Simulation summary

Q: What does the RPA on formation and cohesion (on r2SCAN's orbitals) give for Zr3Nb2Sn2Si (Fmm2)?
A: The cohesive energy E_coh from ACFDT-RPA is 5.97 eV atom⁻¹.

Task: estimate the the RPA on formation and cohesion (on r2SCAN's orbitals) result for Mn3Si (Fm-3m).
Answer: cohesive energy E_coh from ACFDT-RPA 3.25 eV atom⁻¹

Q: What does the RPA on formation and cohesion (on r2SCAN's orbitals) give for hexagonal ordered Ba₀.₅Sr₀.₅In₂ (#187)?
A: The cohesive energy E_coh from ACFDT-RPA is 2.73 eV atom⁻¹.

Task: estimate the the RPA on formation and cohesion (on r2SCAN's orbitals) result for orthorhombic CaPdAs (#62).
Answer: cohesive energy E_coh from ACFDT-RPA 3.63 eV atom⁻¹

Task: estimate the the RPA on formation and cohesion (on r2SCAN's orbitals) result for tetragonal Sc₂Sn (#129).
Answer: cohesive energy E_coh from ACFDT-RPA 4.37 eV atom⁻¹

Task: estimate the the RPA on formation and cohesion (on r2SCAN's orbitals) result for orthorhombic B₆As (#53).
Answer: cohesive energy E_coh from ACFDT-RPA 5.24 eV atom⁻¹

Q: What does the RPA on formation and cohesion (on r2SCAN's orbitals) give for triclinic Pd₂SnS₁₂ (#2)?
A: The cohesive energy E_coh from ACFDT-RPA is 3.04 eV atom⁻¹.

Task: estimate the the RPA on formation and cohesion (on r2SCAN's orbitals) result for monoclinic TiMo₂N₄ (#12).
Answer: cohesive energy E_coh from ACFDT-RPA 5.81 eV atom⁻¹

Task: estimate the the RPA on formation and cohesion (on r2SCAN's orbitals) result for tetragonal CaB₂C₂ (#127).
Answer: cohesive energy E_coh from ACFDT-RPA 5.78 eV atom⁻¹ and ACFDT-RPA formation energy -0.39 eV atom⁻¹

Q: What does the RPA on formation and cohesion (on r2SCAN's orbitals) give for TiTaO3F3 (R3)?
A: The cohesive energy E_coh from ACFDT-RPA is 6.01 eV atom⁻¹.

Task: estimate the the RPA on formation and cohesion (on r2SCAN's orbitals) result for orthorhombic B₂As (#70).
Answer: cohesive energy E_coh from ACFDT-RPA 4.82 eV atom⁻¹ and ACFDT-RPA formation energy -0.15 eV atom⁻¹

Task: estimate the the RPA on formation and cohesion (on r2SCAN's orbitals) result for cubic MnHfF₆ (#225).
Answer: cohesive energy E_coh from ACFDT-RPA 5.19 eV atom⁻¹

Task: estimate the the RPA on formation and cohesion (on r2SCAN's orbitals) result for Ca3Sn (Pnma).
Answer: cohesive energy E_coh from ACFDT-RPA 2.47 eV atom⁻¹

Q: What does the RPA on formation and cohesion (on r2SCAN's orbitals) give for monoclinic In₁₀SnS₁₄ (#6)?
A: The cohesive energy E_coh from ACFDT-RPA is 3.34 eV atom⁻¹.

Task: estimate the the RPA on formation and cohesion (on r2SCAN's orbitals) result for rhombohedral ScZrPt₆ (#166).
Answer: cohesive energy E_coh from ACFDT-RPA 6.54 eV atom⁻¹

Task: estimate the the RPA on formation and cohesion (on r2SCAN's orbitals) result for Be5Te3Se2 (I-4m2).
Answer: cohesive energy E_coh from ACFDT-RPA 3.46 eV atom⁻¹ and ACFDT-RPA formation energy -0.72 eV atom⁻¹

Task: estimate the the RPA on formation and cohesion (on r2SCAN's orbitals) result for orthorhombic Sc₂TiSi₃ (#63).
Answer: cohesive energy E_coh from ACFDT-RPA 5.05 eV atom⁻¹

Task: estimate the the RPA on formation and cohesion (on r2SCAN's orbitals) result for trigonal NaScGaZr₂N₅ (#156).
Answer: cohesive energy E_coh from ACFDT-RPA 5.73 eV atom⁻¹

Task: estimate the the RPA on formation and cohesion (on r2SCAN's orbitals) result for orthorhombic Ca₂Sn.
Answer: cohesive energy E_coh from ACFDT-RPA 2.85 eV atom⁻¹

Task: estimate the the RPA on formation and cohesion (on r2SCAN's orbitals) result for hexagonal Sc₆ReAs₂ (#189).
Answer: cohesive energy E_coh from ACFDT-RPA 4.89 eV atom⁻¹

Q: What does the RPA on formation and cohesion (on r2SCAN's orbitals) give for orthorhombic YNiBi (#62)?
A: The cohesive energy E_coh from ACFDT-RPA is 4.35 eV atom⁻¹ and the ACFDT-RPA formation energy is -0.67 eV atom⁻¹.